Simulation summary

| compound | symmetry | method | result |
|---|---|---|---|
| Ti2CSe | P63/mmc | r²SCAN | net spin moment 0.0 Bohr magnetons per atom |
| ScSiB | Imma, orthorhombic | r²SCAN | net spin moment 0.0 Bohr magnetons per atom |
| LiBe2AlS4 | Pmn2_1, orthorhombic | r²SCAN | enthalpy of formation -1.3 eV atom⁻¹ |
| Bi2TiO5 | I4mm, tetragonal | r2SCAN+rVV10 | enthalpy of formation -2.0 eV atom⁻¹ |
| La4Ga9Ge | Amm2, orthorhombic | GGA-PBEsol | ρ 6.89 g/cc; electronic density of states at the Fermi level N(E_F) 0.28 per eV per atom |
| K2P4O11 | C2, monoclinic | r²SCAN | enthalpy of formation -2.3 eV atom⁻¹ |
| Cu2PO4 | I-42m, tetragonal | r²SCAN | volume per atom 12 Å³ per atom |
| Hf2Br6Cl | C2, monoclinic | r2SCAN+rVV10 | ρ 5.13 g/cc; energy relative to competing phases 18 meV atom⁻¹; E_coh per atom 4.22 eV atom⁻¹ |
| Cs5GdS4 | P-42c | GGA-PBE | enthalpy of formation -1.3 eV atom⁻¹ |
| wolframite-type MnReO4 | P2/c, monoclinic | r²SCAN | enthalpy of formation -1.8 eV atom⁻¹ |
| LaCrO4 | I41/amd | GGA-PBE | volume per atom 15 Å³ per atom |
| SrCaSb | I4/mmm, tetragonal | r2SCAN+rVV10 | ρ 4.05 g/cc; energy relative to competing phases -45 meV atom⁻¹; E_coh per atom 3.44 eV atom⁻¹ |